First-principles data

Within r²SCAN, Al-site Mo at the [1-10] symmetric tilt Σ3 (112) grain boundary in CsCl-type RuAl (area per solute atom of 0.87 nm²) (remark: not checked against measurements; the host has moments that may be an artifact) is found to have an E_seg at the most stable segregation site, relative to a substitutional site in bulk RuAl (negative if bound) of -0.44 eV.